First-principles data

Task: estimate the HSE06 ΔSCF on r²SCAN+rVV10 geometries result for a Zr atom (in C9H17N2Zr; bonded to 2 N and 5 C, and to 2 O of the surface) of the adsorbed product of the step O-H* + ZrCp(NMe2)3 → O-Zr(C5H5)(NMe2)2* + HNMe2 on a-HfO2 with OH coverage of 6.7 nm⁻² (at a coverage of 0.84/nm²) (remark: its lab check passed, but had no case like this; one small patch, and a learned potential made the glass; its calibration, in a metal, may not carry over; the product may have lower forms; less sure for a transition metal in a compound).
Answer: Zr 3d5/2 core-level binding energy (CLBE, from the surface's pre-adsorption vacuum level, aligned to one measured peak) 185.43 eV

Q: What does HSE06 give for C on Si's site with added H near the interface of SiO2 on Si0.75Ge0.25(001) strained to Si (3.5 Å from interface 1 on the Si0.75Ge0.25 side) (remark: one site in one model; not checked against measurements)?
A: The ΔE_rxn for passivation at EF = (EC + EV)/2 of Si0.75Ge0.25 (molecular H2 reservoir, negative = exothermic) is 0.26 eV.

Task: estimate the r2SCAN result for Al diffusion along the coincidence interface of Cu(111) with Al-terminated wurtzite AlN(0001) (commensurate 13:9 interface supercell, rotated 13.9°, AlN strained -2.2%/-2.2%) (remark: this method missed its lab check; an idealized interface).
Answer: relative stability of substitutional Al (energy above the lowest-energy Al state there) 0.00 eV and excess energy of the Al_Cu–V_Cu defect complex over the most favorable Al state there 1.08 eV

Task: estimate the LAK on r²SCAN geometries result for an O atom (bonded to 1 In and 2 Ga; 2.91 Å from the defect) at an O vacancy holding two H (charge +2; as one H on metal and a hydroxyl; the missing O was bonded to 3 Ga; nearest metals Ga at 1.9 Å, Ga at 2.0 Å, Ga at 2.4 Å, In at 3.3 Å and Ga at 3.3 Å) in In-Ga-O in the amorphous phase (In:Ga at. ratio 1:1) (remark: such values missed their lab check; a learned potential made the glass).
Answer: ¹⁷O quadrupolar coupling constant C_Q 5.47 MHz